Computed values

Task: estimate the DFT-r2SCAN result for 4H-SiC (P63mc) with Sn on 0.781% of the Si sites (3.8×10²⁰ cm⁻³) (periodic array of neutral dopants, site beside 4 C (hexagonal), at the undoped r2SCAN lattice, site symmetry 3m) (remark: not checked against measurements; another form is close in energy, and other methods may prefer it).
Answer: lattice strain along c if the cell were freed 0.122 %, lattice strain perpendicular to c if the cell were freed 0.124 %, linear lattice strain per dopant density 3.26 Å³ and calculated change in the band gap from the dopants' lattice strain alone 0.000 eV

Q: What does DFT-r2SCAN give for 4H-SiC (P63mc) with P on 2.78% of the Si sites (1.3×10²¹ cm⁻³) (periodic array of neutral dopants, site beside 4 C (quasi-cubic), at the undoped r2SCAN lattice, site symmetry 3m) (remark: not checked against measurements; another form is close in energy, and other methods may prefer it)?
A: The lattice strain along c if the cell were freed is -0.093 %, the lattice strain perpendicular to c if the cell were freed is -0.078 %, the linear lattice strain per dopant density is -0.62 Å³ and the calculated change in the band gap from the dopants' lattice strain alone is 0.001 eV.

Q: What does DFT-r2SCAN give for 4H-SiC (P63mc) with As on 2.78% of the Si sites (1.3×10²¹ cm⁻³) (periodic array of neutral dopants, site beside 4 C (quasi-cubic), at the undoped r2SCAN lattice, site symmetry 3m) (remark: not checked against measurements; another form is close in energy, and other methods may prefer it)?
A: The lattice strain along c if the cell were freed is 0.125 %, the lattice strain perpendicular to c if the cell were freed is 0.134 %, the linear lattice strain per dopant density is 0.97 Å³ and the calculated change in the band gap from the dopants' lattice strain alone is 0.001 eV.